Q: What does WC give for Bi substituting for As (site 2 of 3) in Ga5AlP3As3 in Pm (1 in 6) (remark: doubtful: it includes the strain energy of another functional's geometry)?
A: The substitution energy is 1.39 eV.

Q: What does WC give for SnSiO4 in P2 (remark: doubtful: it includes the strain energy of another functional's geometry)?
A: The heat of formation is -2.06 eV per atom.